compound	system	method	remark	result
amorphous Si2N2O with 1.7 NH2, 3.4 OH and 3.4 NH per nm²	reaction N-H* + BCl3 → N-BCl2* + HCl, 1.18 nm² cell	optB88-vdW//r²SCAN+rVV10	r2SCAN+rVV10 missed its lab check on barriers; includes a surface proton's move; its edge-sharing tetrahedra may be unusually reactive; one patch of a glass that a learned potential made; the slab has a lower form	activation barrier from the adsorbed state 0.78 eV
Si(001)-(2×1):H surface, apart from the reacting sites	reaction Cl* + H* → HCl(g) (recombinative desorption; both atoms leave one Ge atom) with both atoms from the first of two neighbouring top atoms that aren't dimerised (GeH-Cl and GeH-H), 2.36 nm² surface cell	RPBE//r²SCAN+rVV10	r2SCAN+rVV10 missed its lab check on barriers	activation energy 1.61 eV; energy barrier of the reverse surface reaction, from adsorbed products 0.75 eV
amorphous SiO2 with 4.1 OH per 100 Å² of surface	reaction benzaldehyde → C7H6O* (in which the surface's O-Si bond parts), 1.45 nm² supercell	ωB97M-V//r²SCAN+rVV10	r2SCAN+rVV10 missed its lab check on barriers; one patch of a glass that a learned potential made; the slab has a lower form	activation barrier from the adsorbed state 2.07 eV; ΔE‡ relative to the separated reactants 0.76 eV
otherwise H-terminated Ge(110)	reaction Al(CH3)3(g) → Al(CH3)2* + CH3* (dissociative adsorption) at two bonded surface atoms (bare Ge and bare Ge), 1.36 nm² surface cell	HSE06-D3(BJ)//r²SCAN+rVV10 with a ωB97M-V cluster correction	r2SCAN+rVV10 missed its lab check on barriers; the saddle may be that of another motion	activation energy from the adsorbed state 0.05 eV; ΔETS with reactants at infinite separation as reference -0.72 eV; Ea,rev 1.29 eV; energetic span δE, max(Ej − Ei) with state j after state i 0.05 eV
amorphous Al2O3 with 7.2 OH per nm²	reaction PH2(tBu) → PH(tBu)* + H* (PH2(tBu) = (tert-butyl)phosphine), 1.11 nm² cell	rev-vdW-DF2//r²SCAN+rVV10	r2SCAN+rVV10 missed its lab check on barriers; one patch of a glass that a learned potential made; the slab has a lower form	activation barrier from the adsorbed state 2.42 eV; ΔE‡ relative to the separated reactants 1.56 eV
a-Si3N4 with 4.3 NH2/nm² and 4.3 NH/nm²	reaction N-H* + WOCl4 → N-WOCl3* + HCl, 1.16 nm² supercell	HSE06-D3(BJ)//r²SCAN+rVV10	r2SCAN+rVV10 missed its lab check on barriers; includes a surface proton's move; its edge-sharing tetrahedra may be unusually reactive; one patch of a glass that a learned potential made; the saddle may be that of another motion; the slab has a lower form	activation barrier from the adsorbed state 1.35 eV
W(110) with a (2×1) array of threefold-coordinated O adatoms at a coverage of 0.5 ML	reaction Hf(NEtMe)4 → C12H31HfN4* + H* (by C-H scission, on the surface's metal atoms; Hf(NEtMe)4 = tetrakis(ethylmethylamido)hafnium), 1.13 nm² supercell	RPBE//r²SCAN+rVV10	r2SCAN+rVV10 missed its lab check on barriers; crowded by its periodic images	activation barrier from the adsorbed state 0.43 eV; ΔE‡ relative to the separated reactants 1.95 eV
hydroxylated m-ZrO2(-111) with 4.5 bridging OH/nm²	reaction O-H* + Hf(NO3)4 → O-Hf(NO3)3* + HNO3, 1.33 nm² supercell	r²SCAN+rVV10	this method missed its lab check on barriers; a higher saddle may lie on the way; a lower path may exist; includes a rearrangement of the surface; the adsorbed molecule has a nearly broken bond; the saddle may be that of another motion	activation barrier from the adsorbed state 1.68 eV
Si0.5Ge0.5(100)-(2×1), with one H on each dimer atom	etch step (*Ge)(*GeH)(*Si)SiH + HF(g) + HF(g) → (*Ge)(*GeH)(*Si)SiF + HF(g) + H2(g) (HF replacing H, with a second HF as the proton's relay), at a site where one Si atom starts bonded to H at 1.49, Si at 2.36, Ge at 2.40, Ge at 2.45 Å, 1.22 nm² cell	HSE06-D3(BJ)//r²SCAN+rVV10	r2SCAN+rVV10 missed its lab check on barriers; one random arrangement of the alloy	activation energy from the adsorbed state 1.30 eV; saddle-point energy relative to the separated reactants 0.82 eV; transition-state energy relative to the adsorbed products 2.07 eV
H-terminated GaN(0001)-(2×2) with N adatoms	reaction CH3(g) + H* → CH4(g) (abstraction by a radical) at a surface N adatom, 1.05 nm² surface cell	HSE06-D3(BJ)//r²SCAN+rVV10	r2SCAN+rVV10 missed its lab check on barriers; a higher saddle may lie on the way; an electron probably moves on adsorption; the barrier may be largely the molecule's release from another site; the surface has already gained unpaired spins	activation energy from the adsorbed state 1.43 eV
bare tetragonal W2N(001), of the β-Mo2N type	reaction SiMe3(NMe2) → SiMe3* + NMe2* (SiMe3(NMe2) = (dimethylamino)trimethylsilane), 1.46 nm² cell	RPBE//r²SCAN+rVV10	r2SCAN+rVV10 missed its lab check on barriers; a lower path may exist; a structure isn't fully relaxed; its electronic state is in doubt; the slab has a lower form	activation barrier from the adsorbed state 1.10 eV; ΔE‡ relative to the separated reactants 1.55 eV
otherwise H-covered Si(001)-2×1, with one Sn atom in the nearest like top site that isn't bonded to the site	reaction SiH2Cl2(g) → SiH2Cl* + Cl* (dissociative adsorption) at the two atoms of one dimer (bare Si and bare Si), 2.36 nm² cell	HSE06-D3(BJ)//r²SCAN+rVV10	r2SCAN+rVV10 missed its lab check on barriers	activation energy from the adsorbed state 0.01 eV; ΔETS with reactants at infinite separation as reference -0.54 eV; Ea,rev 2.06 eV; energetic span δE, max(Ej − Ei) with state j after state i 0.01 eV
(2×2) oxygen-covered Ru(0001) surface (¼ ML in threefold hcp sites)	reaction SiMe3(NMe2) → C5H14NSi* + H* (by C-H scission, on the surface's metal atoms; SiMe3(NMe2) = (dimethylamino)trimethylsilane), 1.01 nm² supercell	optB88-vdW//r²SCAN+rVV10	r2SCAN+rVV10 missed its lab check on barriers	activation barrier from the adsorbed state 0.42 eV; ΔE‡ relative to the separated reactants -0.62 eV
hydroxylated wurtzite ZnO(0001), OH_br density = 5.6 nm⁻² (br = bridging)	reaction O-H* + ZnMe2 → O-ZnMe* + CH4 (first ligand exchange), 1.08 nm² surface cell	r²SCAN+rVV10	this method missed its lab check on barriers; a higher saddle may lie on the way; the polar slab has an unscreened field; the saddle covers only a later part of the step	Ea (relative to the path's starting point) 0.48 eV; ΔETS with reactants at infinite separation as reference -0.68 eV; energy barrier of the reverse surface reaction, from adsorbed products 0.90 eV
clean Cu(111)	reaction C5H9O2* + H2 → tBuCOOH + H* at a full inhibitor layer of pivalic acid (bound by tBuCOOH → C5H9O2* + ½ H2; 3.4 per nm²), 1.48 nm² supercell	optB88-vdW//r²SCAN+rVV10	r2SCAN+rVV10 missed its lab check on layers' densities and losses	activation barrier from the adsorbed state 0.76 eV; ΔE‡ relative to the separated reactants 0.64 eV; E(adsorbed products) − E(separated reactants) 0.08 eV; reaction energy between isolated reactants and isolated products 0.77 eV; desorption energy of the gaseous by-product 0.69 eV
otherwise H-covered (11-20) surface of 4H-SiC	reaction SiH2(g) → SiH2* (addition to dangling bonds; the Si atom bridges the two sites) at two bonded surface atoms (bare Si and bare C), 1.07 nm² surface cell	r²SCAN+rVV10	this method missed its lab check on barriers; no saddle was found	Ea (relative to the path's starting point) 0.00 eV
amorphous HfO2 with 6.7 F/nm²	etch step *HfF4 + HF(g) → *HfF4-F + H (on 1 O) (HF splitting its H-F bond), bonded neighbors of one Hf in the initial state: O (1.96, 2.03, 2.03 Å), F (2.16, 2.18, 2.25, 2.43 Å), lateral cell area 1.19 nm²	r²SCAN+rVV10	not checked against measurements; a barrierless path may exist; a higher saddle may lie on the way; one patch of a glass that a learned potential made; one site of one small amorphous model; the saddle covers only a later part of the step; the surface is metastable, as it has a lower form	activation energy from the adsorbed state 0.31 eV; saddle-point energy relative to the separated reactants -0.85 eV
HfSiO4 (amorphous)	reaction Hf-O + NH3 → Hf-NH2 + H-O of one molecule with one Hf-O bond, reaction at the bond whose TS lies lowest of those examined	PBE0-D3(BJ) on r²SCAN+rVV10 geometries	barely checked against measurements; a learned potential made the glass; probably about 0.2 eV too low, to judge by coupled cluster on molecules; the search is unsure in glasses with a metal; the attacked bond doesn't fully break; includes the molecule's move from another atom, where it may react more easily	activation barrier ΔE‡ referenced to the molecule's most stable precursor state at the bond 0.47 eV
amorphous HfAl2O5	reaction Al-O + NH3 → Al-NH2 + H-O of one molecule with one Al-O bond, at one 1.83 Å bond picked for a low transition state and for a low product, with the attacked Al bonded to 4 O, and the leaving O to 2 Al and 1 Hf at angles of 109° and 132° to the bond	r²SCAN on r²SCAN+rVV10 geometries	barely checked against measurements; a learned potential made the glass; other bonds change too; probably about 0.2 eV too low, to judge by coupled cluster on molecules; the search is unsure in glasses with a metal; includes the molecule's move from another atom, where it may react more easily	activation barrier ΔE‡ referenced to the molecule's most stable precursor state at the bond 0.88 eV
In0.5Ga0.5P(001)-2×2:H	reaction Al(CH3)3(g) + H* → Al(CH3)2* + CH4(g) (exchange with a surface group; the molecule's C atom bonds to the surface group's H atom, and the rest of the molecule stays on the surface) at a surface P atom, one H adsorbed on each dimer, 1.28 nm² slab cell	RPBE//r²SCAN+rVV10	not checked against measurements; one random arrangement of the alloy	activation energy from the adsorbed state 0.69 eV; ΔETS with reactants at infinite separation as reference 0.55 eV; energy barrier of the reverse surface reaction, from adsorbed products 0.91 eV
amorphous Ta2O5 with 4.7 OH per nm²	reaction O-H* + MoCl5 → O-MoCl4* + HCl at a full inhibitor layer of butanethiol (bound by BuSH + OH* → C4H9S* + H2O; 3.1 per nm²), 1.27 nm² cell	HSE06-D3(BJ)//r²SCAN+rVV10	not checked against measurements; from a constrained structure, not a true saddle; one patch of a glass that a learned potential made; the reference layer relaxed to a lower form; the slab has a lower form	activation barrier from the adsorbed state 0.52 eV
Al3O3N (amorphous)	reaction Al-O + H2O → Al-OH + H-O of one molecule with one Al-O bond, reaction at the bond whose TS lies lowest of those examined	r²SCAN on r²SCAN+rVV10 geometries	barely checked against measurements; a learned potential made the glass; probably about 0.2 eV too low, to judge by coupled cluster on molecules; the search is unsure in glasses with a metal; the molecule may have easier ways to react; a higher saddle may lie on the way; includes the molecule's move from another atom, where it may react more easily	activation barrier ΔE‡ referenced to the molecule's most stable precursor state at the bond 0.17 eV
InP(100)-(2×2), ending in P dimers with one H each	etch step *PH + HI(g) → I (on 1 P) + *PH-H (HI splitting its H-I bond), 1.39 nm² cell	HSE06-D3(BJ)//r²SCAN+rVV10	not checked against measurements; a lower path may exist	activation energy from the adsorbed state 1.04 eV; saddle-point energy relative to the separated reactants 0.61 eV; reverse reaction barrier 0.07 eV
otherwise clean Si0.75Ge0.25(001)-(2×1) strained to the Si lattice constant (−1.0%)	reaction H* + H* → H2(g) (recombinative desorption) at neighbouring atoms of two dimers in one row (Ge-H and Ge-H), 2.36 nm² surface cell	HSE06-D3(BJ)//r²SCAN+rVV10	r2SCAN+rVV10 missed its lab check on barriers; one random arrangement of the alloy	activation energy 1.50 eV; energy barrier of the reverse surface reaction, from adsorbed products 0.65 eV